According to PBE, cubic Ba₂TiNbO₆ (Fm3̄m, cubic) has a bulk modulus B0 of 163 GPa. At the PBE level, orthorhombic ordered Sn₀.₂₅Ge₀.₅Si₀.₂₅O₂ (Pmmm, orthorhombic) shows a bulk modulus B0 of 209 GPa. At the PBEsol level, HfO2 (Pca21) shows a bulk modulus B0 of 231 GPa. In experiments on HfO2 (PbCl2 type, Pnma), the bulk modulus is 340 GPa. At the PBE level, half-Heusler ScNiSb shows a bulk modulus B0 of 103 GPa.